Computed values

Within r2SCAN+rVV10, the reaction O-Ge(OEt)3* + Te(SiMe3)2 → O-Ge(OEt)2(Te(SiMe3))* + SiMe3(OEt) (ligand swap with a co-reactant; following O-H* + Ge(OEt)4 → O-Ge(OEt)3* + EtOH; the grafted Ge is bonded to one O of the surface) on (101)-oriented alpha-cristobalite SiO2 with a silanol number of 4.9 OH/nm2 (all single silanols) (1.63 nm² cell) is found to have a length of the new Ge-Te bond in the product of 2.52 Å.
CH3CH(CH3)NC(CH3)NC(CH3)CH3 adsorbed on θ-CuAl2(101) (Al/Cu-terminated) was studied in rev-vdW-DF2, where its shortest bond from adsorbate C to surface Al equals 2.07 Å, its shortest bond from adsorbate N to surface Al equals 1.96 Å, its shortest bond from adsorbate N to surface Cu equals 2.11 Å, its longest C-C bond length within the adsorbate equals 1.53 Å and its longest C-N bond length within the adsorbate equals 1.52 Å.
A Te-on-O substitution in bixbyite indium sesquioxide (space group Ia-3) (net spin 0 μB at charge +6 and 1 μB at charge +5, in a metastable form at charge +6) was studied in r2SCAN meta-GGA (remark: it has rearranged away from the named sites; a lower state was found; one charge is never the lowest (negative U); an unsure charge correction; one vibration describes it poorly; such values missed their lab check), where its Huang Rhys factor (charge +6, from the geometry of charge +5) equals 46, its effective phonon energy (charge +6, along the +6/+5 configuration coordinate) equals 27 meV and its effective phonon energy (charge +5, along the +6/+5 configuration coordinate) equals 24 meV.
Within HSE06 on r2SCAN geometries, a Zn atom (bonded to 3 O; to 4 O without the defect; 3.96 Å from the defect) at interstitial H (charge -1; as a hydroxyl; nearest metals Zn at 2.4 Å, Zn at 2.5 Å, Zn at 2.5 Å, Zn at 2.6 Å and Ga at 2.8 Å) in amorphous ternary oxide containing gallium and zinc in a mole ratio of 1 to 5 (remark: such values missed their lab check; a learned potential made the glass; metals trap two of the electrons, and in HSE06 such forms are almost never as stable as charge +1; includes a lasting rearrangement of the glass) is found to have a quadrupole coupling C_Q of ⁶⁷Zn of 49.7 MHz.